First-principles data

RuAgK2F6 (No. 225)
functional: SCAN
density of states N(E) averaged over approximately E_F ± 0.2 eV: 0.758 states/eV per atom
DOS spin polarization near E_F: -100 %
largest local magnetic moment (spin contribution): 0.848 Bohr magnetons

NaSb2 (No. 227)
functional: PBEsol+D3(BJ)
remark: doubtful
density of states N(E) averaged over approximately E_F ± 0.2 eV: 0.780 states/eV per atom

CrTaC2 (No. 123), in the TaMoC2 lattice
functional: DFT-PBE
density of states N(E) averaged over approximately E_F ± 0.2 eV: 0.450 states/eV per atom
average electron speed at the Fermi level: 3.585 10⁵ m/s
DOS spin polarization near E_F: 41.15 %
largest local magnetic moment (spin contribution): 2.111 Bohr magnetons

ScBi (scandium monobismuthide) (No. 225), in the ScSb lattice
functional: DFT-PBEsol
density of states N(E) averaged over approximately E_F ± 0.2 eV: 0.188 states/eV per atom
average electron speed at the Fermi level: 6.799 10⁵ m/s
Hill-averaged shear modulus G_H: 40.02 GPa
E_Hill: 104.4 GPa
C11: 207.5 GPa
C12: 29.49 GPa

CdPb2SeTe2 (No. 107), (001)-plane biaxial strain: +2%
functional: DFT-PBE
remark: doubtful
density of states N(E) averaged over approximately E_F ± 0.2 eV: 0.055 states/eV per atom

Al3Pt (No. 65)
functional: DFT-PBEsol
density of states N(E) averaged over approximately E_F ± 0.2 eV: 0.322 states/eV per atom

MoAs (molybdenum monoarsenide) (No. 109)
functional: r²SCAN+rVV10
density of states N(E) averaged over approximately E_F ± 0.2 eV: 0.654 states/eV per atom
average electron speed at the Fermi level: 3.663 10⁵ m/s

TiZrN2 (P4/mmm)
functional: rev-vdW-DF2
density of states N(E) averaged over approximately E_F ± 0.2 eV: 0.415 states/eV per atom
average electron speed at the Fermi level: 7.308 10⁵ m/s

FeLuC2 (No. 38)
functional: DFT-PBE
density of states N(E) averaged over approximately E_F ± 0.2 eV: 0.528 states/eV per atom
average electron speed at the Fermi level: 2.251 10⁵ m/s
DOS spin polarization near E_F: -29.03 %
largest local magnetic moment (spin contribution): 1.088 Bohr magnetons
intraband plasma frequency ω_p (isotropic average): 2.823 eV
ρ × λ (directional average): 17.87 10⁻¹⁶ Ω m²

NbYAs2Cl2 (No. 187)
functional: LAK
density of states N(E) averaged over approximately E_F ± 0.2 eV: 0.693 states/eV per atom

rutile-type tantalum(IV) oxide, [001]–[100] shear strain: +0.75%
functional: DFT-PBE
density of states N(E) averaged over approximately E_F ± 0.2 eV: 0.403 states/eV per atom
strain energy per atom: 0.226 meV per atom
τ_shear: 0.812 GPa

BiAuO2 (No. 99)
functional: PBE+U+D3
remark: doubtful
density of states N(E) averaged over approximately E_F ± 0.2 eV: 0.159 states/eV per atom